Calculated properties

Compound, Space group, System, Method, Remark, Result
Fe-langasite Sr3Fe3Si2NbO14, -, "In substitutional on Si, 1 in 6", OFR2, not the ground state, total spin moment ms of the cell 44 μB; maximum local spin moment 3.894 μB
Cs3SO4F, P-43m, "Se substitutional on F, 1 in 4", r²SCAN, -, total spin moment ms of the cell 1 μB
anatase (TiO2), -, "Au substitutional on Ti, 1 in 10", PBEsol+SOC, -, total spin moment ms of the cell 0.989 μB; maximum local spin moment 0.366 μB; max. abs. orbital moment on a single atom 0.222 μB
γ-GaSe, R3m, "Re substitutional on Ga (site 2 of 2), 12.5% Re", rVV10, "doubtful: the moment doesn't fit the electron count, so bands are partly filled on this k-mesh", total spin moment ms of the cell 1.125 μB; maximum local spin moment 0.620 μB
RbTlI2, R3m, "Cd substitutional on Tl, 1 in 7", GGA-PBEsol, -, total spin moment ms of the cell 1 μB; maximum local spin moment 0.466 μB
PdCoGe, P-62m, "neutral Ge-site vacancy (next to 3 Co, 2 Ge and 6 Pd), 27-atom cell", HSE, not the ground state; doubtful, total spin moment ms of the cell 16.35 μB
Mg3GaAlN4, Cc, "neutral Mg-site vacancy (site 1 of 3), 36-atom cell", optB86b-vdW, "doubtful: the moment doesn't fit the electron count, so bands are partly filled on this k-mesh", total spin moment ms of the cell 0.741 μB; maximum local spin moment 0.083 μB
TiSnPt2S8, P3m1, "neutral Pt vacancy (site 2 of 2), 36-atom cell", PBEsol0, -, total spin moment ms of the cell 2 μB; maximum local spin moment 0.394 μB